rev-vdW-DF2 predicts that substitutional Pt at the Ti site 4.7 Å below the Si-terminated C54-TiSi2(111) surface (axes a < b < c) (remark: this method missed its lab check on pure metals; the clean surface is partly reconstructed) has a substitutional formation energy E_form (Pt supplied by solid platinum, Ti removed to solid titanium) of 1.43 eV. BEEF-vdW on rescaled rev-vdW-DF2 geometries gives Ga in place of one Ru atom in the top plane of the Al/Ru-terminated RuAl(110) surface (remark: the same calculation in rev-vdW-DF2 missed its lab check on pure metals) a substitutional incorporation energy (Ga source: gaseous GaH3 minus 3/2 H2, Ru sink: crystalline Ru) of -2.16 eV and a segregation energy relative to the equivalent site 4.2 Å below the surface (negative if this site is favored) of -1.44 eV. PBEsol on r2SCAN geometries gives substitutional Sn on the Ta site in amorphous Ta75Si25 (mean over sites) (remark: not checked against measurements; a learned potential made the glass) an E_sub with μ_Sn and μ_Ta set to the bulk elements of 1.06 eV. RPBE on rescaled rev-vdW-DF2 geometries predicts that substitutional Rh on one Si site 4.4 Å below the Si-terminated (112) surface of tetragonal MoSi2 (remark: the same calculation in rev-vdW-DF2 missed its lab check on pure metals) has a substitutional formation energy E_form (Rh supplied by solid rhodium, Si removed to solid silicon) of 2.29 eV. rev-vdW-DF2 gives Ti in place of one Al atom 4.9 Å below the Al/Sc-terminated Al3Sc(111) surface (remark: this method missed its lab check on pure metals) a substitutional formation energy E_form (Ti supplied by solid titanium, Al removed to solid aluminum) of 0.86 eV. r2SCAN+rVV10 on rescaled rev-vdW-DF2 geometries predicts that a single Cl dopant replacing a host atom 2.5 Å under the Cu(110) surface (remark: the same calculation in rev-vdW-DF2 missed its lab check on pure metals) has an E_sub (Cl from HCl(g) − ½H2(g), Cu to Cu(s)) of 2.34 eV and a segregation energy relative to the equivalent site 3.7 Å below the surface (negative if this site is favored) of -0.09 eV. r2SCAN+rVV10 on rescaled rev-vdW-DF2 geometries gives Zr-substituted Rh(111) (one host atom replaced in the top layer) (remark: the same calculation in rev-vdW-DF2 missed its lab check on pure metals; the slab may have a lower magnetic state) a substitutional formation energy E_form (Zr supplied by solid zirconium, Rh removed to solid rhodium) of -2.71 eV and a segregation energy relative to the equivalent site 4.3 Å below the surface (negative if this site is favored) of -0.48 eV. rev-vdW-DF2 predicts that Ni/Si-terminated NiSi(111) with one Ni atom 0.3 Å below the surface replaced by B (axes b < a < c) (remark: this method missed its lab check on pure metals) has an incorporation energy of B in place of Ni (B supplied by gaseous BH3 minus 3/2 H2, removed atom added to the ferromagnetic Ni crystal) of 0.96 eV and a segregation energy relative to the equivalent site 4.0 Å below the surface (negative if this site is favored) of -0.49 eV. r2SCAN+rVV10 on rescaled rev-vdW-DF2 geometries predicts that Mg in place of one Ta atom 1.3 Å below the Al-terminated Al3Ta(110) surface (remark: the same calculation in rev-vdW-DF2 missed its lab check on pure metals) has a substitutional formation energy E_form (Mg supplied by solid magnesium, Ta removed to solid tantalum) of 1.45 eV and a segregation energy relative to the equivalent site 4.0 Å below the surface (negative if this site is favored) of -0.48 eV. rev-vdW-DF2 predicts that oxygen replacing one silicon atom in the outermost layer of the (210) surface of TiSi terminated by silicon and titanium (axes b < c < a) (remark: this method missed its lab check on pure metals) has an O-for-Si substitutional energy with μ(O) = E(H2O, gas) − E(H2, gas) and μ(Si) = E(solid Si) per atom of -0.36 eV and a segregation energy relative to the equivalent site 5.0 Å below the surface (negative if this site is favored) of -0.79 eV. BEEF-vdW on rescaled rev-vdW-DF2 geometries predicts that a single C dopant replacing a host atom 2.2 Å under the W(110) surface (C relaxes off the site) (remark: the same calculation in rev-vdW-DF2 missed its lab check on pure metals) has an E_sub (C from CH4(g) − 2 H2(g), W to W(s)) of 4.03 eV and a segregation energy relative to the equivalent site 4.4 Å below the surface (negative if this site is favored) of -0.37 eV. rev-vdW-DF2 gives C substituting for one W atom at a depth of 5.1 Å in Si-terminated tetragonal WSi2(112) (C relaxes off the site) (remark: this method missed its lab check on pure metals; metastable, as a structure with a displaced host atom lies lower) an E_sub (C from CH4(g) − 2 H2(g), W to W(s)) of 6.21 eV. rev-vdW-DF2 gives I in place of one Al atom 2.9 Å below the Al-terminated NiAl(100) surface (remark: this method missed its lab check on pure metals; the clean slab may be magnetic) an E_sub (I from HI(g) − ½H2(g), Al to Al(s)) of 4.19 eV. rev-vdW-DF2 gives Pt in place of one Ni atom 3.8 Å below the Si-terminated NiSi2(111) surface (remark: this method missed its lab check on pure metals) a Pt-for-Ni substitutional energy E_subst (reference states: pure solid Pt, pure ferromagnetic solid Ni) of 0.01 eV. rev-vdW-DF2 gives one tantalum atom incorporated in delta-phase Ni2Si at the nickel lattice site 0.7 Å below the (100) surface terminated by nickel (axes b < a < c) (remark: this method missed its lab check on pure metals; the clean slab may be magnetic; a host atom moved far off its site) a Ta-for-Ni substitutional energy E_subst (reference states: pure solid Ta, pure ferromagnetic solid Ni) of 1.48 eV. r2SCAN+rVV10 on rescaled rev-vdW-DF2 geometries gives substitutional Ni at the Ta site 3.3 Å below the Si-terminated TaSi2(10-12) surface (remark: the same calculation in rev-vdW-DF2 missed its lab check on pure metals) an E_f(Ni_Ta) referenced to solid Ta and FM bulk Ni of 1.96 eV and a segregation energy relative to the equivalent site 4.2 Å below the surface (negative if this site is favored) of -0.70 eV. RPBE on rescaled rev-vdW-DF2 geometries predicts that one Mo atom filling a single Ir vacancy 0.3 Å beneath the Al/Ir-terminated (110) facet of IrAl (remark: the same calculation in rev-vdW-DF2 missed its lab check on pure metals; run without spin, though it may be magnetic) has a substitutional formation energy E_form (Mo supplied by solid molybdenum, Ir removed to solid iridium) of 1.98 eV and a segregation energy relative to the equivalent site 4.4 Å below the surface (negative if this site is favored) of -0.15 eV. r2SCAN+rVV10 on rescaled rev-vdW-DF2 geometries gives the Si-terminated NbSi2(10-12) slab with one O atom substituted for Si in its uppermost atomic plane (O relaxes off the site) (remark: the same calculation in rev-vdW-DF2 missed its lab check on pure metals) an O-for-Si substitutional energy with μ(O) = E(H2O, gas) − E(H2, gas) and μ(Si) = E(solid Si) per atom of -0.44 eV and a segregation energy relative to the equivalent site 4.1 Å below the surface (negative if this site is favored) of -3.09 eV. r2SCAN+rVV10 on rescaled rev-vdW-DF2 geometries gives Ta in place of one Ir atom 3.8 Å below the Ir(100) surface (remark: the same calculation in rev-vdW-DF2 missed its lab check on pure metals; the real surface reconstructs, unlike this one) a substitutional formation energy E_form (Ta supplied by solid tantalum, Ir removed to solid iridium) of -2.05 eV. r²SCAN predicts that substitutional Si on the W site in amorphous W36Si14N50 (mean over sites) (remark: not checked against measurements; a learned potential made the glass; the glass settled further at some sites) has an E_sub with μ_Si and μ_W set to the bulk elements of -0.28 eV. BEEF-vdW on rescaled rev-vdW-DF2 geometries gives Zn in place of one Si atom 5.1 Å below the Si-terminated PtSi(011) surface (axes b < a < c) (remark: the same calculation in rev-vdW-DF2 missed its lab check on pure metals) a substitutional formation energy E_form (Zn supplied by solid zinc, Si removed to solid silicon) of -0.14 eV. RPBE on rescaled rev-vdW-DF2 geometries predicts that the Si-terminated IrSi(011) slab with one Zn atom substituted for Si in its uppermost atomic plane (axes b < a < c) (remark: the same calculation in rev-vdW-DF2 missed its lab check on pure metals) has a substitutional formation energy E_form (Zn supplied by solid zinc, Si removed to solid silicon) of 0.85 eV and a segregation energy relative to the equivalent site 4.5 Å below the surface (negative if this site is favored) of -0.87 eV. BEEF-vdW on rescaled rev-vdW-DF2 geometries predicts that Ru in place of one Rh atom 3.3 Å below the Si-terminated MnP-type RhSi(011) surface (axes b < a < c) (remark: the same calculation in rev-vdW-DF2 missed its lab check on pure metals) has a substitutional formation energy E_form (Ru supplied by solid ruthenium, Rh removed to solid rhodium) of 0.53 eV. BEEF-vdW on rescaled rev-vdW-DF2 geometries predicts that a single Pt dopant replacing a host atom 2.3 Å under the Pd(111) surface (remark: the same calculation in rev-vdW-DF2 missed its lab check on pure metals) has a substitutional formation energy E_form (Pt supplied by solid platinum, Pd removed to solid palladium) of -0.04 eV and a segregation energy relative to the equivalent site 4.5 Å below the surface (negative if this site is favored) of 0.03 eV. rev-vdW-DF2 predicts that Sb in place of one Si atom in the top plane of the Ru/Si-terminated CsCl-type RuSi(110) surface (Sb relaxes off the site) (remark: this method missed its lab check on pure metals) has a substitutional incorporation energy (Sb source: gaseous SbH3 minus 3/2 H2, Si sink: crystalline Si) of -1.78 eV and a segregation energy relative to the equivalent site 4.2 Å below the surface (negative if this site is favored) of -2.80 eV. PBEsol on r2SCAN geometries predicts that substitutional Rh on the Ti site in amorphous Ru50Ti50 (mean over sites) (remark: not checked against measurements; a learned potential made the glass; only 1 site gave a value) has an E_sub with μ_Rh and μ_Ti set to the bulk elements of 0.36 eV. RPBE on rescaled rev-vdW-DF2 geometries gives substitutional O at the Co site 3.8 Å below the Si-terminated CoSi2(111) surface (O relaxes off the site) (remark: the same calculation in rev-vdW-DF2 missed its lab check on pure metals; the thin clean slab is slightly more stable with its upper planes slid) a substitution energy with O referenced to gas-phase H2O minus H2 and Co to ferromagnetic bulk Co of 2.40 eV. RPBE on rescaled rev-vdW-DF2 geometries gives a single F dopant replacing a host atom 4.4 Å under the Mo(110) surface (F relaxes off the site) (remark: the same calculation in rev-vdW-DF2 missed its lab check on pure metals) an E_sub (F from HF(g) − ½H2(g), Mo to Mo(s)) of 4.04 eV. rev-vdW-DF2 gives Ag-substituted Nb(110) (one host atom replaced in the top layer) (remark: this method missed its lab check on pure metals) a substitutional formation energy E_form (Ag supplied by solid silver, Nb removed to solid niobium) of -0.10 eV and a segregation energy relative to the equivalent site 4.6 Å below the surface (negative if this site is favored) of -0.57 eV. BEEF-vdW on rescaled rev-vdW-DF2 geometries predicts that substitutional Hf at the Mo site 4.1 Å below the Si-terminated Mo3Si(110) surface (remark: the same calculation in rev-vdW-DF2 missed its lab check on pure metals) has a substitutional formation energy E_form (Hf supplied by solid hafnium, Mo removed to solid molybdenum) of -0.08 eV. BEEF-vdW on rescaled rev-vdW-DF2 geometries gives Mo_Sc in ScSi(010) (Sc termination, depth 2.6 Å) (axes c < a < b) (remark: the same calculation in rev-vdW-DF2 missed its lab check on pure metals; run without spin, though it may be magnetic) a substitutional formation energy E_form (Mo supplied by solid molybdenum, Sc removed to solid scandium) of 1.52 eV. r2SCAN+rVV10 on rescaled rev-vdW-DF2 geometries predicts that Co/Si-terminated CoSi(100) with one Co atom 0.1 Å below the surface replaced by Ta (remark: the same calculation in rev-vdW-DF2 missed its lab check on pure metals; the slab may have a lower magnetic state; the clean slab may be magnetic) has a Ta-for-Co substitutional energy E_subst (reference states: pure solid Ta, pure ferromagnetic solid Co) of 1.40 eV.